| Formula | Symmetry | Functional | G_H [GPa] | E_VRH [GPa] | Elastic tensor component C11 [GPa] | Elastic tensor component C12 [GPa] | Elastic tensor component C13 [GPa] |
|---|---|---|---|---|---|---|---|
| K2La2SSe3 | P3m1 | DFT-PBEsol | 20.26 | 51.06 | 70.73 | 24.54 | 19.75 |